Computed values

According to AM05, lanthanum vanadium trioxide (space group R3̄c) (+1.5% shear, axes [112̄0] and [11̄00]) has a near-Fermi-level density of states (DOS, window half-width ≈ 0.2 eV) of 0.570 states/eV per atom, a spin polarisation near the Fermi level of 89.91 % and a maximum site-projected spin moment of 1.659 Bohr magnetons. Measurements on unstrained LaVO3 (phase not stated) find an ordered moment of 1.3 μB (for V, C-type antiferromagnetic phase, approximate).
At the DFT (LDA) level, LaNiZn (space group P-62m) shows a near-Fermi-level density of states (DOS, window half-width ≈ 0.2 eV) of 0.719 states/eV per atom.
At the LDA (VWN) level, molybdenum mononitride (space group P6₃/mmc) (+1% biaxial strain parallel to (0001)) shows a near-Fermi-level density of states (DOS, window half-width ≈ 0.2 eV) of 0.410 states/eV per atom.
According to DFT-PBEsol, TaCrAlC (space group P-3m1) (at 5 GPa) has a near-Fermi-level density of states (DOS, window half-width ≈ 0.2 eV) of 0.440 states/eV per atom.
At the PBEsol+SOC level, NbAl intermetallic (space group P4/mmm) shows a near-Fermi-level density of states (DOS, window half-width ≈ 0.2 eV) of 0.528 states/eV per atom and a mean Fermi velocity ⟨v_F⟩ of 5.489 10⁵ m/s.
At the DFT-PBEsol level, EuCaBi intermetallic (space group I4/mmm) (remark: doubtful) shows a near-Fermi-level density of states (DOS, window half-width ≈ 0.2 eV) of 0.732 states/eV per atom and a spin polarisation near the Fermi level of 50.58 %.
According to DFT-PBE, Li₂SeO (space group P6₃mc) has a near-Fermi-level density of states (DOS, window half-width ≈ 0.2 eV) of 0.225 states/eV per atom.
At the PW91 level, Lu₂Sc₂Si₃ (lutetium scandium silicide) (space group P6̄m2) (P = 4 GPa) shows a near-Fermi-level density of states (DOS, window half-width ≈ 0.2 eV) of 0.692 states/eV per atom.